DFT results

β-Si3N4, starting from the P63 structure | DFT-PBE (remark: doubtful: it includes the strain energy of another functional's geometry) | total-energy difference E − E_I-43d: -99.20 meV/atom